{"formula": "Cu", "sg": "Fm-3m", "case": "randomly placed interstitial N atoms, 12.0 per 100 lattice sites", "xc": "PBEsol", "shortest N–N distance [Å]": 2.58, "closest N···Cu contact [Å]": 1.84, "shortest Cu–Cu distance [Å]": 2.39}
{"formula": "amorphous-phase W45B30N25", "case": "melt-and-quench method", "xc": "PBEsol", "remark": "some light atoms bonded to each other; a learned potential made the glass", "shortest N–N distance [Å]": 2.33, "N–B distance of closest approach [Å]": 1.41, "N–W distance of closest approach [Å]": 1.86, "shortest B–B distance [Å]": 1.62, "B–W distance of closest approach [Å]": 2.06, "shortest W–W distance [Å]": 2.50}
{"formula": "cubic tantalum (Ta)", "sg": "#229", "case": "randomly distributed N interstitials, 3.0 defects per 100 lattice sites", "xc": "PBEsol", "shortest N–N distance [Å]": 3.81, "closest N···Ta contact [Å]": 2.01, "shortest Ta–Ta distance [Å]": 2.64}
{"formula": "Mo", "sg": "Im-3m", "case": "randomly placed interstitial N atoms, 3.0 per 100 lattice sites", "xc": "PBEsol", "shortest N–N distance [Å]": 3.03, "closest N···Mo contact [Å]": 1.94, "shortest Mo–Mo distance [Å]": 2.47}
{"formula": "TaN", "sg": "P-6m2", "case": "randomly placed N vacancies, 2.9 per 100 lattice sites, or 6% of the N sites", "xc": "PBEsol", "shortest N–N distance [Å]": 2.86, "closest N···Ta contact [Å]": 2.19, "shortest Ta–Ta distance [Å]": 2.85}
{"formula": "cubic tantalum carbide (TaC)", "sg": "#225", "case": "N randomly substituted for C, 12% of C sites, equivalent to 5.8 per 100 total lattice sites", "xc": "PBEsol", "shortest N–N distance [Å]": 3.01, "closest N···C contact [Å]": 3.06, "closest N···Ta contact [Å]": 2.18, "shortest C–C distance [Å]": 3.11, "closest C···Ta contact [Å]": 2.14, "shortest Ta–Ta distance [Å]": 3.02}
{"formula": "W", "sg": "Im-3m", "case": "randomly placed interstitial N atoms, 6.0 per 100 lattice sites", "xc": "PBEsol", "shortest N–N distance [Å]": 2.88, "closest N···W contact [Å]": 1.91, "shortest W–W distance [Å]": 2.50}
{"formula": "cubic rhodium aluminide (RhAl)", "sg": "#221", "case": "randomly distributed N interstitials, 11.8 defects per 100 lattice sites", "xc": "PBEsol", "remark": "a cell changed shape, which a film might not allow; not fully relaxed", "shortest N–N distance [Å]": 2.56, "closest N···Al contact [Å]": 1.79, "closest N···Rh contact [Å]": 1.98, "shortest Al–Al distance [Å]": 2.64, "closest Al···Rh contact [Å]": 2.36, "shortest Rh–Rh distance [Å]": 2.63}
{"formula": "amorphous-phase Rh80N20", "case": "melt-and-quench method", "xc": "PBEsol", "remark": "some light atoms bonded to each other; a learned potential made the glass", "shortest N–N distance [Å]": 1.20, "N–Rh distance of closest approach [Å]": 1.86, "shortest Rh–Rh distance [Å]": 2.45}
{"formula": "amorphous-phase Ti54C36N10", "case": "melt-and-quench method", "xc": "PBEsol", "remark": "some light atoms bonded to each other; a learned potential made the glass", "shortest N–N distance [Å]": 2.55, "N–C distance of closest approach [Å]": 2.54, "N–Ti distance of closest approach [Å]": 1.87, "shortest C–C distance [Å]": 1.40, "C–Ti distance of closest approach [Å]": 1.91, "shortest Ti–Ti distance [Å]": 2.46}
{"formula": "Al", "sg": "Fm-3m", "case": "randomly placed interstitial N atoms, 5.8 per 100 lattice sites", "xc": "PBEsol", "shortest N–N distance [Å]": 2.89, "closest N···Al contact [Å]": 1.86, "shortest Al–Al distance [Å]": 2.67}
{"formula": "Ta2N", "sg": "P-3m1", "case": "randomly placed Ta vacancies, 6.1 per 100 lattice sites, or 9% of the Ta sites", "xc": "PBEsol", "shortest N–N distance [Å]": 2.90, "closest N···Ta contact [Å]": 1.93, "shortest Ta–Ta distance [Å]": 2.80}
{"formula": "cubic cobalt monosilicide (CoSi)", "sg": "#198", "case": "randomly distributed N interstitials, 6.2 defects per 100 lattice sites", "xc": "PBEsol", "shortest N–N distance [Å]": 2.74, "closest N···Co contact [Å]": 1.81, "closest N···Si contact [Å]": 1.70, "shortest Co–Co distance [Å]": 2.45, "closest Co···Si contact [Å]": 2.13, "shortest Si–Si distance [Å]": 2.43}
{"formula": "amorphous-phase Ti54Si36N10", "case": "melt-and-quench method", "xc": "PBEsol", "remark": "a learned potential made the glass", "shortest N–N distance [Å]": 2.52, "N–Si distance of closest approach [Å]": 1.86, "N–Ti distance of closest approach [Å]": 1.89, "shortest Si–Si distance [Å]": 2.24, "Si–Ti distance of closest approach [Å]": 2.35, "shortest Ti–Ti distance [Å]": 2.50}